Simulation summary

- amorphous HfO2 surface with 6.7 F atoms per nm², reaction [C4H9S]* + MoO2Cl2 → Cl* + [C4H9S]MoO2Cl at a full inhibitor layer of butanethiol (bound by BuSH + F* → C4H9S* + HF; 4.2 per nm²), less one molecule per cell,, A = 1.19 nm², P = 10 Pa: transition-state theory on optB88-vdW//r2SCAN+rVV10 (remark: not checked against measurements; one patch of a glass that a learned potential made; other bonds change too; the slab has a lower form; with estimated vibrations) E_A (Arrhenius) for volatile product desorption at 400 °C 1.23 eV, log10 k_des (k_des in s⁻¹) for the gaseous product at 400 °C 10.4
- amorphous SiO2 (4.1 OH per nm²) that has undergone O-H* + WCl5 → O-WCl4* + HCl, reaction WCl4* + H2 → WHCl3* + HCl, A = 1.45 nm², P = 10 Pa: transition-state theory on rev-vdW-DF2//r2SCAN+rVV10 (remark: not checked against measurements; one patch of a glass that a learned potential made; the precursor's own reaction is doubtful; the slab has a lower form) E_A (Arrhenius) for volatile product desorption at 250 °C 0.43 eV, log10 k_des (k_des in s⁻¹) for the gaseous product at 250 °C 11.2
- amorphous Si3N4 film surface with NH2 and NH site densities of 4.3 and 4.3 nm⁻², respectively, reaction C4H7O2* + H2O → nPrCOOH + OH* at a full inhibitor layer of butanoic acid (bound by nPrCOOH + NH2* → C4H7O2* + NH3; 4.3 per nm²), A = 1.16 nm², P = 10 Pa: transition-state theory on optB88-vdW//r2SCAN+rVV10 (remark: r2SCAN+rVV10 missed its lab check on layers' densities and losses; its edge-sharing tetrahedra may be unusually reactive; one patch of a glass that a learned potential made; the slab has a lower form; with estimated vibrations) E_A (Arrhenius) for volatile product desorption at 250 °C 0.66 eV, log10 k_des (k_des in s⁻¹) for the gaseous product at 250 °C 11.3